At the PBEsol level, Ba4Bi2O (I4mm) shows a lowest ω_opt(Γ) (< 0 if imaginary) of 42.70 cm^-1, a direction-averaged lattice contribution to the thermal conductivity at 300 K of 1.128 W/m-K, an in-plane (⊥ c) lattice thermal conductivity at 300 K of 1.369 W/m-K, a c-axis lattice thermal conductivity at 300 K of 0.647 W/m-K and a directionally averaged lattice thermal conductivity at 300 K without isotope scattering of 1.130 W/m-K.
At the MACE-MPA-0 (machine-learned potential) level, TiNiCuSi2 (I-4m2) shows a lowest ω_opt(Γ) (< 0 if imaginary) of 138.8 cm^-1.
According to PBEsol, WO3 (P-421m) has a lowest ω_opt(Γ) (< 0 if imaginary) of -37.94 cm^-1.
At the rVV10 level, MoTlOCl4 (C2) (-0.75% biaxial strain in the (100) plane) shows a lowest ω_opt(Γ) (< 0 if imaginary) of 34.56 cm^-1.
According to r2SCAN, L12 Pt3Sn (Pm-3m) (under biaxial strain of +2% in the (001) plane, other dimensions fixed) has a lowest ω_opt(Γ) (< 0 if imaginary) of 69.34 cm^-1.
At the MACE-MPA-0 (machine-learned potential) level, ordered Ge0.875Si0.125 (Cm) shows a lowest ω_opt(Γ) (< 0 if imaginary) of 71.38 cm^-1.
According to non-SCC DFTB (tight binding), 15R-SiC (R3m) (+1.6% biaxial strain in the (11-20) plane) has a lowest ω_opt(Γ) (< 0 if imaginary) of 164.2 cm^-1.
At the r2SCAN level, ordered Sc0.25Al0.75N (R3m) (under biaxial strain of +1.5% in the (0001) plane, other dimensions fixed) shows a lowest ω_opt(Γ) (< 0 if imaginary) of 106.3 cm^-1, a mean clamped-ion dielectric constant of 4.946, an orientationally averaged refractive index in the long-wavelength limit of 2.224 and a n_e − n_o of -0.058.
At the HSE06+D3(BJ) level, ZrSn2S2Se4 (P3m1) (uniaxial strain ∥ [0001]: +2.4%) shows a lowest ω_opt(Γ) (< 0 if imaginary) of 21.64 cm^-1.
At the HSE12 level, PdNi2InSb (P3m1) (at 10 GPa) shows a lowest ω_opt(Γ) (< 0 if imaginary) of 99.38 cm^-1.
At the PBEsol level, Mg2CdO3 (P4/nmm) shows a lowest ω_opt(Γ) (< 0 if imaginary) of 71.86 cm^-1, a direction-averaged lattice contribution to the thermal conductivity at 300 K of 6.250 W/m-K, an in-plane (⊥ c) lattice thermal conductivity at 300 K of 7.556 W/m-K, a c-axis lattice thermal conductivity at 300 K of 3.638 W/m-K and a directionally averaged lattice thermal conductivity at 300 K without isotope scattering of 6.331 W/m-K.
At the r2SCAN level, L12-ordered Au3Cu (applied [110]–[001] shear of +1.2%) shows a lowest ω_opt(Γ) (< 0 if imaginary) of 77.82 cm^-1.
At the PBEsol level, ordered Sc0.25Ga0.25Al0.5N (Cmmm) (external pressure of 4 GPa) shows a lowest ω_opt(Γ) (< 0 if imaginary) of 184.1 cm^-1, a direction-averaged lattice contribution to the thermal conductivity at 300 K of 17.58 W/m-K and a directionally averaged lattice thermal conductivity at 300 K without isotope scattering of 17.69 W/m-K.
According to MACE-MPA-0 (machine-learned potential), Co2AuIn (P4/mmm) has a lowest ω_opt(Γ) (< 0 if imaginary) of 40.66 cm^-1.
At the r2SCAN level, VPbO2 (R-3m) shows a lowest ω_opt(Γ) (< 0 if imaginary) of 35.15 cm^-1.
According to MACE-MPA-0 (machine-learned potential), Mn2VAl3 (P4/mmm) has a lowest ω_opt(Γ) (< 0 if imaginary) of 121.1 cm^-1.
According to PET-MAD-S 1.6 (machine-learned potential), Nb2AlC (R-3m) has a lowest ω_opt(Γ) (< 0 if imaginary) of 174.2 cm^-1.
At the PET-MAD-S 1.6 (machine-learned potential) level, Ca2AuO2Cl (R-3m) shows a lowest ω_opt(Γ) (< 0 if imaginary) of 74.02 cm^-1, a direction-averaged lattice contribution to the thermal conductivity at 300 K of 4.858 W/m-K, an in-plane (⊥ c) lattice thermal conductivity at 300 K of 5.574 W/m-K, a c-axis lattice thermal conductivity at 300 K of 3.425 W/m-K and a directionally averaged lattice thermal conductivity at 300 K without isotope scattering of 4.923 W/m-K.
According to MACE-MPA-0 (machine-learned potential), BaSnN (P4_2/mmc) has a lowest ω_opt(Γ) (< 0 if imaginary) of -79.53 cm^-1.
According to PBEsol, TiPtCu4 (F-43m) (applied [110]–[001] shear of +1.5%) has a lowest ω_opt(Γ) (< 0 if imaginary) of 75.42 cm^-1.
According to HSE06+D3(BJ), Ca3Sb2S4Te2 (R-3m) (-0.75% isotropic strain within the (0001) plane) has a lowest ω_opt(Γ) (< 0 if imaginary) of 30.01 cm^-1.
According to vdW-DF2, ordered Sn0.125Ge0.125Si0.75 (Pmm2) has a lowest ω_opt(Γ) (< 0 if imaginary) of 73.51 cm^-1.
At the PBEsol level, Hf2GeN4 (I-42d) (uniaxial strain ∥ [001]: +2.4%) shows a lowest ω_opt(Γ) (< 0 if imaginary) of 75.43 cm^-1, a mean clamped-ion dielectric constant of 7.713, an orientationally averaged refractive index in the long-wavelength limit of 2.777 and a n_e − n_o of 0.136.
According to r2SCAN, MgAs2 (I4_122) has a lowest ω_opt(Γ) (< 0 if imaginary) of 84.86 cm^-1, a direction-averaged lattice contribution to the thermal conductivity at 300 K of 7.186 W/m-K, an in-plane (⊥ c) lattice thermal conductivity at 300 K of 6.110 W/m-K, a c-axis lattice thermal conductivity at 300 K of 9.336 W/m-K and a directionally averaged lattice thermal conductivity at 300 K without isotope scattering of 7.250 W/m-K.